[DFT-r2SCAN] α-quartz silicon dioxide, substitutional S impurity at the O site (S_O), charge state +2 (remark: such values missed their lab check; metastable, as the same atoms form a lower defect; the frozen core may make Si's shifts 10 to 20% too large): initial-state Si 2p binding-energy shift from the perfect crystal (mean over 2 atoms 2.0 Å from the defect's centre) = 2.51 eV, initial-state Si 2p binding-energy shift from the perfect crystal (one atom 3.6 Å from the defect's centre, the lower in value of 2 sorts there) = 2.54 eV, initial-state Si 2p binding-energy shift from the perfect crystal (one atom 3.6 Å from the defect's centre, the higher in value of 2 sorts there) = 2.65 eV
[LAK] hexagonal Ni2CaSi in P63/mmc, No. 194, at the r2SCAN equilibrium geometry: mean Fermi velocity = 6.16 ×10⁵ m/s
[r2SCAN with HSE06 band edges] ZnInGaO4 in R3m, Ta on Ga's site, in the growth that favours it most, with chemical potentials relative to the elements of -3.48 eV for Ta and -0.8 eV for Ga (remark: not checked against measurements): formation energy with Fermi level at valence band top (charge +2) = -4.21 eV, formation energy with Fermi level in mid gap = -1.18 eV
[r2SCAN+rVV10//rev-vdW-DF2] Al(N(CH3)3) adsorbed on Rh(111) precovered with 9.9 AlCl per nm², 1.01 nm² surface supercell (remark: the same calculation in rev-vdW-DF2 missed its lab check on clean surfaces; an adsorbed state may be short-lived; the slab's lower magnetic state isn't used; it binds differently on the clean surface): change in adsorption energy from the clean surface (positive if weaker) = 2.92 eV